Simulation summary

formula	method	height of Cu above the clean surface's top atoms [Å]	displacement of Cu from the lattice site [Å]	distance from Cu to the nearest Ti [Å]	distance from Cu to the nearest Si [Å]	Bader charge of Cu [e]	largest displacement of a host atom [Å]
Cu in place of one Si atom 5.1 Å below the Si/Ti-terminated Ti5Si3(0001) surface	rev-vdW-DF2	-5.11	0.03	2.58	2.92	-1.35	0.06